DFT results

Crystal & Symmetry & Case & Method & Remark & Result \\
\hline
Ta6Cr5Mn & Immm & (001) surface, 13.0 Å film & r2SCAN meta-GGA & - & mean distance to the closest neighbouring atom 2.618 angstrom; distance between the top and bottom atomic planes of the slab 10.77 angstrom; shortest interatomic distance d_min 2.591 angstrom \\
Sn2PtSe6 & C2/m & sheet, 2 layers & HSE06 hybrid DFT & doubtful: this k-mesh is coarse for a metal & electron affinity χ 4.64 eV \\
Cd4Zn3S6Se & R3m & neutral Se-on-S antisite (site 1 of 6), 42-atom cell, from the pure elements & r2SCAN+D3(BJ) & doubtful: it includes the strain energy of another functional's geometry & defect formation enthalpy ΔHf 0.32 eV \\
Cu1 Pd2 Zr1 & No. 139 & - & GGA-PBEsol & without LO-TO splitting & highest Γ-point phonon frequency 202 cm⁻¹ \\